compound; space group; case; functional; remark; result
K2HgSiSe4; No. 121; in the unit cell of K2HgGeSe4; DFT-r2SCAN; -; theoretical energy band gap 2.13 eV
Li7BiO6; No. 146; -; DFT-PBEsol; -; atomic volume 9.8 Å³/atom
Rb2MnCl6; No. 225; ↑↑↓↓; DFT-PBEsol; -; ⟨dNN⟩ 2.528 Å
CoPt2Ni5; I4/mmm; +1.5% uniaxial strain along [001]; OFR2; -; "DOS within ~0.2 eV of EF 1.170 states/eV per atom; spin polarisation in the vicinity of the Fermi level -66.82 %; maximum site-projected spin moment 1.948 Bohr magnetons"
Rh2Cu; No. 10; -; MACE-MPA-0 (machine-learned potential); -; atomic volume 13.6 Å³/atom
SrRuO3; Pnma; +0.75% shear strain between [100] and [010]; DFT-r2SCAN; -; "⟨dNN⟩ 2.085 Å; minimum distance from O to its nearest neighbors 1.984 Å; longest O–neighbour distance in the first coordination sphere 1.990 Å"
Sc3CoCu2Al3; No. 189; -; vdW-DF; doubtful: it includes the strain energy of another functional's geometry; E_f -0.48 eV/atom
CaMnIrGe2; I-4m2; -; SevenNet-l3i5 (machine-learned potential); -; "G_VRH 31.54 GPa; Hill-averaged Young's modulus 83.75 GPa; elastic modulus C11 123.9 GPa; elastic modulus C12 56.91 GPa; elastic modulus C13 62.48 GPa; elastic modulus C33 117.8 GPa"
SrYAuS3; Cmcm; -; DFT-PBEsol; -; bulk modulus B0 61 GPa
In3GaPAs3; No. 8; -; DFT-PBEsol; -; atomic volume 26.1 Å³/atom
Mo3SSe5; No. 8; under biaxial strain of +1.5% in the (001) plane; MACE-MPA-0+D3(BJ) (machine-learned potential); -; "total energy per atom referenced to zero strain 3.745 meV per atom; average in-plane stress (tensile positive) 1.946 GPa"
Al2NP; R3m; -; r²SCAN+D3(BJ); -; "lattice constant a 3.442 Å; lattice parameter c 17.30 Å; ρ 2.776 g/cm³; ⟨dNN⟩ 2.018 Å; minimum distance from N to its nearest neighbors 1.891 Å; longest N–neighbour distance in the first coordination sphere 2.055 Å"